crystal & symmetry & functional & net magnetic moment μ [Bohr magnetons per atom] \\
\hline
Nb4Fe4CoSb4 & P-43m & r2SCAN+rVV10 & 0.21 \\
AuGaTe$_2$ & I-42m, No. 121 & r2SCANh & 0.00 \\
CaScVO$_4$ & Pnma, No. 62 & DFT (r2SCAN) & 0.00 \\
sulphur & P2/c, No. 13 & r2SCAN+D4 & 0.00 \\